Computed values

crystal & space group & case & method & remark & result & measured \\
\hline
GaAlSbAs & I212121 & - & DFT (LDA) & - & harmonic mean of the directional hole effective masses 0.127 m_e; isotropic shear modulus μ (Hill approximation) 36.46 GPa; Hill Young's modulus E_H 91.90 GPa; highest phonon frequency at q = 0 for the cell used in the calculation 358.5 1/cm; mixing enthalpy with respect to P-4m2 GaAlSb2 and P-4m2 GaAlAs2 14.72 meV atom⁻¹ & - \\
SiGe3N4O2 & P1 & - & DFT-PBE & doubtful & harmonic mean of the directional hole effective masses 2.551 m_e & - \\
GaAlN2 & P3m1 & Si substituting for Al (site 3 of 3), 11.1% Si & DFT-PBEsol & - & calculated widest band gap in the vicinity of the Fermi level 2.174 eV; calculated HOMO-LUMO gap 0.000 eV & - \\
ilmenite-type ZnSnO3 & R-3 & (0001) surface, 9.5 Å film & DFT-PBE & - & ionization potential 6.89 eV & - \\
Ta2O5(110) slab & Cmmm & 11.1 Å film & LAK & doubtful: it includes the strain energy of another functional's geometry & surface energy σ 0.72 J m⁻² & - \\
MnFeNi2 & P4/mmm & Cu atom occupying a Ni lattice site, 25% Cu & DFT (r2SCAN) & - & density of states N(E) averaged over approximately E_F ± 0.4 eV 0.595 states/eV per atom; spin polarisation near the Fermi level -53.60 %; total magnetization of the cell 15.53 μ_B; highest spin magnetic moment among all atomic sites 3.701 μ_B & - \\
ScSbO4 & Cmmm & - & DFT-PBE & - & calculated widest band gap in the vicinity of the Fermi level 1.437 eV; calculated HOMO-LUMO gap 1.437 eV & - \\
AgIn(11-20) slab & P-6m2 & 7.9 Å film & vdW-DF-cx & - & density of states N(E) averaged over approximately E_F ± 0.2 eV 0.327 states/eV per atom & - \\
In2PAs(11-20) slab & R-3m & 3.9 Å film & DFT (LDA) & - & calculated energy gap 0.00 eV & - \\
cubic diamond (C) & - & (110) slab, 8.8 Å film, hydrogen-capped & PET-OMAD-S (machine-learned potential) & - & surface energy referenced to the bulk and molecular H2 -0.858 J m⁻² & - \\
Ga4AlAs5 & Cm & - & DFT-PBEsol & doubtful: it relaxed to a cell whose proportions differ from the given one's by over 8% & bulk modulus B 71 GPa & - \\
zinc-blende CdTe & F-43m & (110) surface, 11.7 Å film & DFT-PBE & - & mean nearest-neighbour (NN) spacing 2.824 Å; film thickness measured between the outermost atomic centers 9.758 Å; minimum distance between any two atoms 2.801 Å & - \\
Li2GaAlO4 & C2/m & neutral missing Al atom, 32-atom cell & DFT-PBEsol & - & calculated widest band gap in the vicinity of the Fermi level 4.560 eV; calculated HOMO-LUMO gap 0.000 eV & - \\
β-Si3N4 & - & neutral missing Si atom, 28-atom cell & PBE+D3 & - & total magnetization of the cell 3.908 μ_B; highest spin magnetic moment among all atomic sites 0.912 μ_B & - \\
Hf2TiC3(001) slab & Immm & 9.6 Å film & DFT-PBE & - & density of states N(E) averaged over approximately E_F ± 0.2 eV 0.249 states/eV per atom & - \\
Ga4Al4P5As3 & Cm & - & DFT (r2SCAN) & - & unit-cell edge length a 25.70 Å; b 3.920 Å; lattice constant c 6.786 Å & - \\
GeSc2Se2Te2(100) slab & Imm2 & 8.4 Å film & HSEsol & - & calculated energy gap 1.00 eV & - \\
Pb4SnSe5 & I4/mmm & (110) surface, 6.1 Å film & DFT-PBEsol & - & calculated direct band gap 0.912 eV & - \\
GeSi3 & Cm & B substituting for Si (site 2 of 9), 11.1% B & GFN1-xTB (tight binding) & - & calculated HOMO-LUMO gap 0.000 eV & - \\
HfPt2S6 & P-31m & ultrathin sheet, 1 layer & SevenNet-0+D3(BJ) (machine-learned potential) & - & formation energy from the elements -0.69 eV atom⁻¹ & - \\
InBAl2Sb3P & Amm2 & - & DFT-PBEsol & - & volume per atom 24.9 Å3/atom & - \\
TaSe2 & P63/mmc & sheet, 3 layers & PBE+D3(BJ) & - & mean nearest-neighbour (NN) spacing 2.596 Å; out-of-plane distance between the outermost atoms 16.08 Å; mean spacing of neighbouring layers 6.355 Å & - \\
SiGe & P63/mmc & - & AM05 & - & calculated energy gap 0.34 eV & Si0.5Ge0.5 (alloy, amorphous): optical gap 1.43 eV (film, hydrogenated a-Si,Ge:H, about 50 at.% Ge, magnetron sputtered, Tauc plot) \\
CaAl2Si2-type BaCd2As2(10-11) slab & - & 7.1 Å film & DFT-PBE & - & electron affinity χ 2.98 eV & - \\
Ca3GaAl2Sb(100) slab & Imm2 & 4.3 Å film & DFT-PBE & - & mean nearest-neighbour (NN) spacing 2.845 Å; film thickness measured between the outermost atomic centers 3.587 Å; minimum distance between any two atoms 2.454 Å & - \\
Pb3GeSi3C5 & P3m1 & Bi atom occupying a Pb lattice site (site 1 of 3), 1 in 9 & vdW-DF-C09 & doubtful: it includes the strain energy of another functional's geometry & substitution energy 0.80 eV & - \\
Ti2Se3Te & P3m1 & - & PBE+D3(BJ) & - & unit-cell edge length a 3.491 Å; lattice constant c 12.63 Å; mass density 5.737 g/cm³; mean nearest-neighbour (NN) spacing 2.591 Å; average nearest-neighbor distance around Se (CN = 3) 2.555 Å & - \\
W2CrMoO12 & Imm2 & - & DFT-PBEsol & doubtful & harmonic mean of the directional hole effective masses 0.683 m_e & - \\
SiO2(010) slab & Cc & 4.3 Å film & Vashishta (force field) & - & surface energy σ 0.31 J m⁻² & SiO2 (amorphous, fused silica): mean surface energy 0.3 J/m² (approximate, solid-vapour) \\
CrN & I4/mmm & neutral missing N atom, 32-atom cell & LAK & doubtful & density of states N(E) averaged over approximately E_F ± 0.4 eV 0.116 states/eV per atom; spin polarisation near the Fermi level -4.64 % & - \\
Zr2Se3S3 & Pm & ultrathin sheet, 2 layers & PBE+D3(BJ) & doubtful & electron affinity χ 4.92 eV & - \\
Ti2Ta2NbVC6 & Amm2 & - & SevenNet-0 (machine-learned potential) & - & formation energy from the elements -0.69 eV atom⁻¹ & - \\